a mean-field microkinetic model on optB88-vdW//rev-vdW-DF2 (worse than guessing on published processes) predicts that thermal ALD growth of IrAl (IrF6 → AlH3(N(CH3)3)) on IrAl(110) with mixed Al/Ir termination (doses: 10 Pa for 2 s then 100 Pa for 10 s, with 5 s purges) (remark: this model missed its lab check; some by-products' volatility is assumed; saturation is unsure, as dense layers rebuild the surface; the cycles deposit an excess of the co-reactant's metal, off the film's composition, with solid C favoured; the amount may depend on the film's assumed reach; the co-reactant alone keeps depositing its own metal) has a net Al loading per cycle at T = 400 °C of 1.1e+07 atoms/nm² and a net Ir loading per cycle at T = 400 °C of 3.2 atoms/nm².

a mean-field microkinetic model on optB88-vdW//rev-vdW-DF2 (worse than guessing on published processes) gives thermal ALD of Al3Ta on Al-terminated Al3Ta(110) from TaCl5, then Al(CH3)3, then H2 (doses: 10 Pa for 2 s then 100 Pa for 10 s then 100 Pa for 10 s, with 5 s purges) (remark: this model missed its lab check; saturation is unsure, as dense layers rebuild the surface; no growth of Al3Ta; that may be false, as this functional puts deposition too far uphill) a net Al loading per cycle at T = 100 °C of 0.00 atoms/nm² and a net Ta loading per cycle at T = 100 °C of 0.11 atoms/nm².

a mean-field microkinetic model on r2SCAN+rVV10//rev-vdW-DF2 (worse than guessing on published processes) gives thermal ALD of TiAl on Al-terminated γ-TiAl(110) from TiF4, then AlH3(N(CH3)3) (doses: 10 Pa for 2 s then 100 Pa for 10 s, with 5 s purges) (remark: this model missed its lab check; some by-products' volatility is assumed; the slab's lower magnetic state isn't used; the cycles deposit an excess of the co-reactant's metal, off the film's composition; the co-reactant alone keeps depositing its own metal) a net Al loading per cycle at T = 300 °C of 500 atoms/nm² and a net Ti loading per cycle at T = 300 °C of 1.6 atoms/nm².

a mean-field microkinetic model on optB88-vdW//rev-vdW-DF2 (worse than guessing on published processes) predicts that ABC-type thermal ALD of NiAl on Al/Ni-terminated NiAl(110) (A = Ni(Me-amd)2, B = Al(CH3)3, C = H2) (doses: 10 Pa for 2 s then 100 Pa for 10 s then 100 Pa for 10 s, with 5 s purges, Me-amd: N,N'-dimethylacetamidinate) (remark: this model missed its lab check; growth from the precursor alone may be false; the precursor already loosens a ligand as it lands; the model has no sink for the precursor's carbon, so any that stays limits growth; self-limited growth, off the film's composition, with solid C favoured) has a net Al loading per cycle at T = 100 °C of 0.0079 atoms/nm² and a net Ni loading per cycle at T = 100 °C of 3.4 atoms/nm².